Simulation summary

Crystal & Symmetry & Case & Method & Remark & Workfunction [eV] \\
\hline
ordered Hf0.75Ti0.25P & - & (11-20) slab, about 7 Å thick & vdW-DF3-opt2 & - & 4.37 \\
CuTaZn2(1 1 0) slab & P4mm & 4.0 Å film & HSE & - & 3.99 \\
MoSe4Ta & - & Cl atom occupying a Se lattice site (next to 3 Ta) in a sheet, 1 in 24 & HSE & - & 5.25 \\
RuIr8 & I4/mmm & (110) surface, 22.9 Å film & GGA-PBEsol & - & 5.61 \\
Ag3InMg2(0 1 0) slab & Cmmm & 20.8 Å film & r²SCAN & - & 4.30 \\
ordered NbW0.5Mo0.5C2(11-20) slab & P3m1 & 7.4 Å film & r²SCAN & - & 4.02 \\
Hf5In2Nb(1 0 0) slab & I4/mmm & 6.5 Å film & r²SCAN & - & 4.05 \\
Si2Ta2W(1 0 1) slab & P4/mbm & 12.4 Å film & optB88-vdW & - & 4.35 \\
VCo5 & Cmmm & (010) surface, 10.5 Å film & vdW-DF-cx & doubtful & 4.47 \\
AgMg2Sr(0 0 1) slab & Cmcm & 4.2 Å film & mTASK & - & 2.48 \\
CrMo3Nb4(1 1 0) slab & P4/mmm & 6.7 Å film & GGA-PBEsol & - & 4.67 \\
N3ScTi2(0 1 0) slab & Immm & 4.3 Å film & DFT-LDA & - & 2.78 \\
Al5Cu2(1 1 0) slab & I4/mmm & 9.9 Å film & GGA-PBEsol & - & 4.48 \\
BaInSnZn2(1 0 0) slab & P4/nmm & 7.0 Å film & HISS & - & 3.51 \\
PtSiY2 & - & (001) slab, about 7 Å thick (on the ordered crystal's own axes), with Sc for the outermost Y & HSE & - & 3.17 \\
ZrNb3Al2C2 & P3m1 & (11-20) surface, 7.8 Å film & r²SCAN+rVV10 & - & 3.37 \\
PdPt2Si4(11-20) slab & R-3m & 9.6 Å film & r²SCAN & - & 4.83 \\
Ir3PtAl4 & P4/mmm & (110) surface, 10.3 Å film & r²SCAN & - & 5.09 \\
AlFe3Ge(10-11) slab & R-3m & 16.8 Å film & HSE & doubtful & 4.34 \\
Al5NbNi2(1 0 0) slab & I4/mmm & 5.9 Å film & r²SCAN & - & 4.48 \\
GeNiZr(1 0 0) slab & P4/nmm & 13.3 Å film & r²SCAN & - & 3.98 \\
Hf2N6Sc3Zr(0 1 0) slab & C2/m & 14.3 Å film & r²SCAN+SOC & - & 2.58 \\
CuSn2 & - & (001) slab, about 12 Å thick, with Al for the outermost Sn & DFT-LDA & - & 4.07 \\
InGa3 & I4/mmm & (100) surface, 8.1 Å film & GGA-PBEsol & - & 4.19 \\
CuMg2Sc(1 0 0) slab & I4/mmm & 4.5 Å film & HSE & - & 3.39 \\
MnTa2W(1 1 0) slab & Fm-3m & 8.8 Å film & HISS & doubtful & 4.85 \\
ordered CuS0.5Te0.5 & P4mm & freestanding sheet, 3 layers & r²SCAN+D3(BJ) & doubtful & 6.30 \\
NbMo3S4Se4 & Cm & sheet, 2 layers & rVV10 & - & 5.71 \\
GeSbTe3 & - & S atom occupying a Te lattice site (next to 1 Ge and 2 Sb) in a sheet, 8.33% S & r²SCAN & doubtful & 5.16 \\
Ag2Au6Zn3(1 0 0) slab & C2/m & 4.6 Å film & HSE & - & 4.61 \\
AsCoMg(0 1 0) slab & Pnma & 9.8 Å film & r²SCAN & - & 4.30 \\
YBiSe & P4/nmm & (100) surface, 6.3 Å film & GGA-PBEsol & - & 4.48 \\